First-principles data

[r2SCAN on HSE06 geometries] ordered Hf0.5Zr0.5O2 (Pc, no. 7), Zr-site Al complexed with Hf-site Ta, polar orthorhombic phase, Hf and Zr in alternate (001) planes, charge -1, spin 1/2, about C1 symmetry, nucleus: Ta with 7 O at 2.01 to 2.29 Å, part of the defect and with the most spin (remark: transition-metal guests' couplings missed their lab check; the orbital term is left out, and may be large; the isotropic part lacks core polarization; in a test radical the isotropic part was over 25% off the all-electron value): anisotropic hf constant b(¹⁸¹Ta) (defined by A∥ = a + 2b) = -61.2 MHz
[HSE] zinc-blende gallium arsenide (F-43m, no. 216), Ga-site Ta, charge 0, spin 1, about Td symmetry, nucleus: Ta with 4 As at 2.52 Å, part of the defect and with the most spin (remark: transition-metal guests' couplings missed their lab check; the orbital term is left out, and may be large; the isotropic part lacks core polarization; in a test radical the isotropic part was over 25% off the all-electron value): anisotropic hf constant b(¹⁸¹Ta) (defined by A∥ = a + 2b) = 0.00 MHz
[DD-PBE0 on HSE06 geometries] monoclinic zirconia, Zr-site Sr complexed with Zr-site Ta, charge -2, spin 1/2, about C1 symmetry, nucleus: Ta with 7 O at 1.95 to 2.27 Å, part of the defect and with the most spin (remark: transition-metal guests' couplings missed their lab check; the orbital term is left out, and may be large; the isotropic part lacks core polarization): anisotropic hf constant b(¹⁸¹Ta) (defined by A∥ = a + 2b) = -66.2 MHz
[HSE] m-hafnium oxide, Hf-site Ta complexed with a H interstitial, charge +1, spin 1/2, about C1 symmetry, nucleus: Ta with 7 O at 2.06 to 2.19 Å and 1 H at 2.35 Å, part of the defect and with the most spin (remark: transition-metal guests' couplings missed their lab check; this charge is never the stable one; the orbital term is left out, and may be large; the isotropic part lacks core polarization; in a test radical the isotropic part was over 25% off the all-electron value): anisotropic hf constant b(¹⁸¹Ta) (defined by A∥ = a + 2b) = -69.4 MHz